aqueous [Ga(NH3)2(OH)(H2O)3]²⁺, octahedral, singlet | ωB97M-V/SMD//B3LYP-D4 with no outer waters | lowest Wiberg bond order from Ga to ammonia 0.45 | highest Wiberg bond order from Ga to ammonia 0.46 | gallium–hydroxo Wiberg bond order (WBO) 0.66 | lowest Ga–O(H2O) WBI 0.32 | largest Ga–O(water) Wiberg bond index 0.33